Calculated properties

[transition-state theory on optB88-vdW//r²SCAN+rVV10] methylated amorphous SiO2 (a model of SiOCH), with 2.8 Si-CH3 and 1.4 OH per nm², reaction imidazole → N2C3H3* + H* (by N-H scission, opening one of the surface's Si-O bonds), 1.45 nm² cell, gas at 10 Pa (remark: r2SCAN+rVV10 missed its lab check on sticking probabilities; a lower path may exist; one patch of a glass that a learned potential made; the product can fall back, so it assumes a further step that takes 1 s; the slab may have a lower form; with estimated vibrations): lg(r_net / s⁻¹) per site, competing pathways excluded, T = 150 °C = -23.3, lg(r_net / s⁻¹) per site, competing pathways excluded, T = 250 °C = -21.1, lg(r_net / s⁻¹) per site, competing pathways excluded, T = 350 °C = -19.9, lg(r_net / s⁻¹) per site, competing pathways excluded, T = 450 °C = -19.0
[transition-state theory on rev-vdW-DF2//r²SCAN+rVV10] clean Ru(0001), reaction MoCl5 → MoCl4* + Cl* at a full inhibitor layer of trimethoxy(propyl)silane (bound by Si(nPr)(OMe)3 → SiC6H15O3* + ½ H2; 1.9 per nm²), less one molecule per cell,, A = 1.57 nm², P = 10 Pa (remark: not checked against measurements; other bonds change too; the product can fall back, so it assumes a further step that takes 1 s; with estimated vibrations): lg(r_net / s⁻¹) per site, competing pathways excluded, T = 250 °C = 4.1, lg(r_net / s⁻¹) per site, competing pathways excluded, T = 400 °C = 3.7, lg(r_net / s⁻¹) per site, competing pathways excluded, T = 550 °C = 3.3
[transition-state theory on ωB97M-V//r²SCAN+rVV10] amorphous Al2O3 with 7.2×10¹⁴ OH/cm², reaction O-H* + Ru(C6H6)(chd) → O-Ru(chd)(C6H6·H)* (Ru(C6H6)(chd) = (benzene)(1,3-cyclohexadiene)ruthenium), A = 1.11 nm², P = 10 Pa (remark: r2SCAN+rVV10 missed its lab check on sticking probabilities; a lower path may exist; includes a surface proton's move; one patch of a glass that a learned potential made; the product can fall back, so it assumes a further step that takes 1 s; the slab has a lower form; with estimated vibrations): lg(r_net / s⁻¹) per site, competing pathways excluded, T = 150 °C = -19.3, lg(r_net / s⁻¹) per site, competing pathways excluded, T = 250 °C = -16.3, lg(r_net / s⁻¹) per site, competing pathways excluded, T = 350 °C = -15.7, lg(r_net / s⁻¹) per site, competing pathways excluded, T = 450 °C = -15.7
[transition-state theory on r²SCAN+rVV10] clean W(110), reaction C4H10N* → C4H8 + NH2* at a full inhibitor layer of butylamine (bound by BuNH2 → C4H10N* + ½ H2; 6.1 per nm²), cell footprint 1.48 nm² (remark: this method missed its lab check on layers' densities and losses; the loss may only thin the layer; with estimated vibrations): lg(r_net / s⁻¹) per site, competing pathways excluded, T = 150 °C = -7.5, lg(r_net / s⁻¹) per site, competing pathways excluded, T = 250 °C = -3.6, lg(r_net / s⁻¹) per site, competing pathways excluded, T = 350 °C = -0.9, lg(r_net / s⁻¹) per site, competing pathways excluded, T = 450 °C = 1.0
[transition-state theory on r²SCAN+rVV10] a-Si3N4 with 4.3 NH2/nm² and 4.3 NH/nm², reaction N-H* + Ru(tmm)(CO)3 → N-Ru(CO)3(tmm·H)* (Ru(tmm)(CO)3 = tricarbonyl(trimethylenemethane)ruthenium) at a full inhibitor layer of pivalic acid (bound by tBuCOOH + NH2* → C5H9O2* + NH3; 3.4 per nm²), less one molecule per cell,, A = 1.16 nm², P = 10 Pa (remark: not checked against measurements; from a constrained structure, not a true saddle; its edge-sharing tetrahedra may be unusually reactive; one patch of a glass that a learned potential made; the product can fall back, so it assumes a further step that takes 1 s; the slab has a lower form; with estimated vibrations): lg(r_net / s⁻¹) per site, competing pathways excluded, T = 150 °C = -26.7, lg(r_net / s⁻¹) per site, competing pathways excluded, T = 250 °C = -24.2, lg(r_net / s⁻¹) per site, competing pathways excluded, T = 350 °C = -22.4
[transition-state theory on r²SCAN+rVV10] amorphous TiO2 with 4.1×10¹⁴ OH/cm², reaction MoCl5 → MoCl4* + Cl* at a full inhibitor layer of acetylacetone (enol) (bound by Hacac + OH* → C5H7O2* + H2O; 2.0 per nm²), less one molecule per cell,, A = 1.46 nm², P = 10 Pa (remark: not checked against measurements; from a constrained structure, not a true saddle; one patch of a glass that a learned potential made; the product can fall back, so it assumes a further step that takes 1 s; the true top may be higher; with estimated vibrations): lg(r_net / s⁻¹) per site, competing pathways excluded, T = 250 °C = -1.6, lg(r_net / s⁻¹) per site, competing pathways excluded, T = 400 °C = -4.4, lg(r_net / s⁻¹) per site, competing pathways excluded, T = 550 °C = -6.1